Computed values

Formula	Space group	Case	Theory	Remark	Result
In6N5P	P3m1	neutral V_N center (site 4 of 5), supercell size: 36 atoms	DFT-LDA	-	electronic DOS in a window of about ±0.4 eV centered on the Fermi energy 0.131 states/eV per atom
TiGeSi	P21/c	-	GGA-PBE	-	electronic DOS in a window of about ±0.4 eV centered on the Fermi energy 0.347 states/eV per atom
NiSiV	F-43m	-	GGA-PBE	doubtful	electronic DOS in a window of about ±0.4 eV centered on the Fermi energy 0.952 states/eV per atom; degree of spin polarisation around E_F 73.73 %
MoTaV4	F-43m	-	GGA-PBE	-	electronic DOS in a window of about ±0.4 eV centered on the Fermi energy 0.682 states/eV per atom
TiNiCd	P-62m	-	r²SCAN	-	electronic DOS in a window of about ±0.4 eV centered on the Fermi energy 0.888 states/eV per atom
MoGe2	Pnma	-	GGA-PBE	-	electronic DOS in a window of about ±0.4 eV centered on the Fermi energy 0.139 states/eV per atom
LiAl	R-3m	Mg substituting for Li, under +2% of biaxial strain in the (111) plane, 12.5% Mg	GGA-PBE	doubtful: differences from other cells or methods may come from unequal k-meshes, smearings or other settings	electronic DOS in a window of about ±0.4 eV centered on the Fermi energy 0.257 states/eV per atom
AlCTiW	R3m	-	RPBE	-	electronic DOS in a window of about ±0.4 eV centered on the Fermi energy 0.596 states/eV per atom
BaFe2Se3	Cmcm	-	GGA-PBEsol	-	electronic DOS in a window of about ±0.4 eV centered on the Fermi energy 0.688 states/eV per atom
AlNaSi	P4/nmm	Ge_Al center, 1/8 substitution	DFT-LDA	-	electronic DOS in a window of about ±0.4 eV centered on the Fermi energy 0.179 states/eV per atom
C3GeSi4	P1	-	GGA-PBEsol	-	electronic DOS in a window of about ±0.4 eV centered on the Fermi energy 0.139 states/eV per atom
Hf2Te3Se	P3m1	-	GGA-PBE	-	electronic DOS in a window of about ±0.4 eV centered on the Fermi energy 0.243 states/eV per atom
Ir3Ni	Pm-3m	-	DFT-LDA	-	electronic DOS in a window of about ±0.4 eV centered on the Fermi energy 1.460 states/eV per atom; degree of spin polarisation around E_F -1.97 %; largest single-site spin moment (m_max) 0.563 Bohr magnetons
Pd2Pt	P-3m1	Pb_Pt center, x_Pb = 25%	GGA-PBEsol	doubtful	electronic DOS in a window of about ±0.4 eV centered on the Fermi energy 1.175 states/eV per atom
MoSi4W	P21/m	Al_Si center (next to 2 Mo, 5 Si and 3 W), 1/16 substitution	GGA-PBEsol	doubtful	electronic DOS in a window of about ±0.4 eV centered on the Fermi energy 0.176 states/eV per atom
SnGe	P-3m1	P substituting for Ge (next to 1 Ge and 3 Sn), 25% P	DFT-LDA	-	electronic DOS in a window of about ±0.4 eV centered on the Fermi energy 0.220 states/eV per atom
Ge4HfSi4Zr3	C222	-	GGA-PBEsol	-	electronic DOS in a window of about ±0.4 eV centered on the Fermi energy 0.331 states/eV per atom; mixing energy relative to ZrGeSi and HfGeSi in the F222 structure -0.393 meV/atom
BaGa2H2	P-3m1	-	r²SCAN	-	electronic DOS in a window of about ±0.4 eV centered on the Fermi energy 0.057 states/eV per atom
CNTaTi	R3m	Bi_Ti center, 1/13 substitution	optB86b-vdW	-	electronic DOS in a window of about ±0.4 eV centered on the Fermi energy 0.332 states/eV per atom
hcp Cd	-	Mg_Cd center, biaxial ε_∥ = +2% on (0001), doping level 1/36	GGA-PBE	doubtful	electronic DOS in a window of about ±0.4 eV centered on the Fermi energy 0.338 states/eV per atom
Pt3Se5Te	P3m1	Bi_Se center (site 3 of 5), 1/20 substitution	PBE+D3(BJ)	-	electronic DOS in a window of about ±0.4 eV centered on the Fermi energy 0.325 states/eV per atom
CGeSi2	P-4m2	-	DFT-LDA	-	electronic DOS in a window of about ±0.4 eV centered on the Fermi energy 0.162 states/eV per atom
SnSi2Ge3	P3m1	V substituting for Sn, 1 in 4	GGA-PBE	-	electronic DOS in a window of about ±0.4 eV centered on the Fermi energy 0.187 states/eV per atom; degree of spin polarisation around E_F 42.53 %; net spin magnetization integrated over the cell 1.154 Bohr magnetons; largest single-site spin moment (m_max) 1.422 Bohr magnetons
CNb	I4/mmm	N_C center, biaxial ε_∥ = +1.6% on (001), doping level 1/16	GGA-PBEsol	-	electronic DOS in a window of about ±0.4 eV centered on the Fermi energy 0.366 states/eV per atom